Calculations on rock-salt BaO in Fm-3m, No. 225 with r²SCAN+rVV10 yield a ρ<sub>calc</sub> of 6.06 g cm⁻³, a decomposition energy ΔE<sub>d</sub> (compound minus competing phases) of -513 meV per atom and a crystal binding energy relative to isolated atoms of 5.37 eV per atom. Experimentally, it has a density of 5.992 g/cm³ and a cohesive energy of 235 kcal/mol, or 5.1 eV per atom (six-coordinate structure).
With r2SCAN, we obtain for Pr3Pt4 in R-3 a ρ<sub>calc</sub> of 12.51 g cm⁻³, a decomposition energy ΔE<sub>d</sub> (compound minus competing phases) of 17 meV per atom and a D(E<sub>F</sub>) of 0.44 per eV per atom.
With r²SCAN+U, we obtain for Ni<sub>2</sub>Te<sub>3</sub>O<sub>8</sub> in C2/c, No. 15 a ρ<sub>calc</sub> of 5.64 g cm⁻³ and a decomposition energy ΔE<sub>d</sub> (compound minus competing phases) of -19 meV per atom.
With r2SCAN, we obtain for Cs<sub>2</sub>AgCd in Cmcm, No. 63 a ρ<sub>calc</sub> of 3.70 g cm⁻³, a decomposition energy ΔE<sub>d</sub> (compound minus competing phases) of 75 meV per atom, a crystal binding energy relative to isolated atoms of 1.29 eV per atom and a D(E<sub>F</sub>) of 0.65 per eV per atom.
With r2SCAN, we obtain for cubic HfO<sub>2</sub> a ρ<sub>calc</sub> of 10.80 g cm⁻³, a decomposition energy ΔE<sub>d</sub> (compound minus competing phases) of 81 meV per atom and a crystal binding energy relative to isolated atoms of 7.74 eV per atom. When HfO2 (Fm-3m) is measured, the density is 10.3 g/cm³ (fluorite, high-temperature phase). When HfO2 (phase not stated) is measured, the cohesive energy is 7.815 eV per atom (heats of formation).
Calculations on BaMg5Pd2 in Immm with r²SCAN+rVV10 yield a ρ<sub>calc</sub> of 4.15 g cm⁻³, a decomposition energy ΔE<sub>d</sub> (compound minus competing phases) of 14 meV per atom, a crystal binding energy relative to isolated atoms of 2.92 eV per atom and a D(E<sub>F</sub>) of 0.54 per eV per atom.
With r2SCAN, we obtain for Sc<sub>2</sub>IrGa in Pmmm, No. 47 (non-spin-polarized) a ρ<sub>calc</sub> of 8.29 g cm⁻³, a crystal binding energy relative to isolated atoms of 5.39 eV per atom and a D(E<sub>F</sub>) of 0.416 per eV per atom.
With r2SCAN, we obtain for AgZnGaS3 in Cc a ρ<sub>calc</sub> of 4.50 g cm⁻³, a decomposition energy ΔE<sub>d</sub> (compound minus competing phases) of 21 meV per atom and a crystal binding energy relative to isolated atoms of 3.39 eV per atom.
Calculations on Ca<sub>3</sub>CoN<sub>3</sub> in P6<sub>3</sub>/m, No. 176 with r2SCAN yield a ρ<sub>calc</sub> of 3.33 g cm⁻³, a decomposition energy ΔE<sub>d</sub> (compound minus competing phases) of -15 meV per atom and a crystal binding energy relative to isolated atoms of 4.47 eV per atom.
Calculations on Sc<sub>2</sub>FeCo<sub>5</sub>B<sub>2</sub> in P4/mbm, No. 127 with r2SCAN yield a ρ<sub>calc</sub> of 6.94 g cm⁻³, a decomposition energy ΔE<sub>d</sub> (compound minus competing phases) of 2 meV per atom, a crystal binding energy relative to isolated atoms of 5.28 eV per atom and a D(E<sub>F</sub>) of 0.20 per eV per atom.
With PBEsol, we obtain for HgBiSb in Cm, No. 8 a ρ<sub>calc</sub> of 10.20 g cm⁻³, a decomposition energy ΔE<sub>d</sub> (compound minus competing phases) of 35 meV per atom and a D(E<sub>F</sub>) of 0.32 per eV per atom.
Calculations on BiInO<sub>2</sub> in P6<sub>3</sub>/mmc, No. 194 with r²SCAN+rVV10 yield a ρ<sub>calc</sub> of 8.90 g cm⁻³, a decomposition energy ΔE<sub>d</sub> (compound minus competing phases) of 59 meV per atom, a crystal binding energy relative to isolated atoms of 4.14 eV per atom and a D(E<sub>F</sub>) of 0.13 per eV per atom.